First-principles data

carbon ditelluride (Ibam) | rVV10 | lowest optical phonon at the zone centre (negative if imaginary) 40.91 cm⁻¹
Zn4SSe2Te (I-42m), -2% uniaxial strain along [001] | GGA-PBEsol | lowest optical phonon at the zone centre (negative if imaginary) 66.11 cm⁻¹
Ba6HfO8 (Fm-3m), at 4 GPa | r²SCAN | lowest optical phonon at the zone centre (negative if imaginary) 26.99 cm⁻¹ | mean electronic relative permittivity 3.689 | long-wavelength refractive index (mean over directions) 1.921 | birefringence (extraordinary less ordinary index) 0.000
PbGe8Si3 (P3m1), +1.5% shear strain between [1-100] and [11-20] | GFN1-xTB (tight binding) | lowest optical phonon at the zone centre (negative if imaginary) 19.90 cm⁻¹
SrAlO3 (Pm-3m), +3% shear strain between [110] and [001] | r²SCAN | lowest optical phonon at the zone centre (negative if imaginary) 192.6 cm⁻¹
Zn3PdAg (C2/c) | HSE | lowest optical phonon at the zone centre (negative if imaginary) 47.59 cm⁻¹
tungsten triselenide (Pm-3m), +2.4% biaxial strain in the (001) plane | vdW-DF-cx (remark: doubtful) | lowest optical phonon at the zone centre (negative if imaginary) -89.09 cm⁻¹
K2SbO3F (I4mm) | GGA-PBEsol | lowest optical phonon at the zone centre (negative if imaginary) 126.1 cm⁻¹
Pb3As4 (P-43m) | PET-OMat-S (machine-learned potential) | lowest optical phonon at the zone centre (negative if imaginary) 59.35 cm⁻¹
LuBiO2I2 (P4mm) | LDA | lowest optical phonon at the zone centre (negative if imaginary) 52.65 cm⁻¹
InGa2Al3P6 (P-4m2), at 1 GPa | GGA-PBEsol | lowest optical phonon at the zone centre (negative if imaginary) 59.35 cm⁻¹ | mean lattice thermal conductivity at 300 K 28.55 W/(m K) | lattice thermal conductivity across the c axis at 300 K 33.55 W/(m K) | lattice thermal conductivity along the c axis at 300 K 18.55 W/(m K) | mean lattice thermal conductivity at 300 K with a single isotope of each element 28.88 W/(m K)
Ti2GeO (R-3m) | GGA-PBEsol | lowest optical phonon at the zone centre (negative if imaginary) 104.0 cm⁻¹